Simulation summary

Calculations on D03 Fe₃Al (+1% isotropic strain within the (111) plane) with DFT (PBEsol) yield a mean atomic volume of 11.5 Å³ per atom. With AM05, we obtain for Hf₂W₂C₃ in C2/m, no. 12 a density of states within about 0.2 eV of the Fermi energy of 0.408 states/eV per atom. With DFT (r2SCAN), we obtain for Y₆AsP₄Bi in C2/m, no. 12 (uniaxial strain ε = +0.8% along [001]) an a-axis lattice constant of 7.116 Å, a b lattice parameter of 12.33 Å, a lattice constant c of 7.176 Å, a ρ of 5.280 g/cm³, an average nearest-neighbour interatomic distance of 2.832 Å and a minimum first-shell coordination distance d_min of Y of 2.794 Å. With DFT (PBEsol), we obtain for LiNbFeSn in F4̄3m, no. 216 a mean atomic volume of 14.1 Å³ per atom. Calculations on Cd₄Mg₃S₂Se₅ in R3m, no. 160 (+2.4% isotropic strain within the (112̄0) plane) with SevenNet-l3i5+D3(BJ) (machine-learned potential) yield a strain energy of 8.722 meV/atom and an average in-plane normal stress (+ tensile, − compressive) of 2.722 GPa. Calculations on SrWF₆ in P312, no. 149 with PET-MAD-S 1.6 (machine-learned potential) yield a ΔH_f of -3.11 eV/atom. Calculations on PtCu₃ in P4/nmm, no. 129 (-1.2% isotropic strain within the (001) plane) with PET-MAD-S 1.6 (machine-learned potential) yield a strain energy of 1.296 meV/atom and an average in-plane normal stress (+ tensile, − compressive) of -1.466 GPa. Calculations on TaRuGe in P6̄m2, no. 187 with DFT (r2SCAN) yield a ρ of 12.87 g/cm³, an average nearest-neighbour interatomic distance of 2.595 Å, an a-axis lattice constant of 4.266 Å, a lattice constant c of 2.903 Å and an average of the 14 shortest interatomic distances from the Ta site of 2.865 Å.